DFT results

[DFT (PBEsol)] SnHg3Se2Te2 in Fmm2, on the lattice of SnPb3Se2Te2 (remark: without LO-TO splitting): highest-frequency Γ mode without LO–TO splitting = 141 cm^-1
[DFT (PBEsol)] weberite-type La3TaO7 in Cmcm, ε_[100] = +0.5%, uniaxial (remark: without LO-TO splitting): highest-frequency Γ mode without LO–TO splitting = 842 cm^-1
[B3LYP+SOC] paraelectric BaAl2O4 (remark: doubtful: the result may have an error that comes from the set-up or the analysis; without LO-TO splitting): highest-frequency Γ mode without LO–TO splitting = 956 cm^-1
[DFT (PBEsol)] MoCo2 in Cmcm, at 15 gigapascals (remark: without LO-TO splitting): highest-frequency Γ mode without LO–TO splitting = 326 cm^-1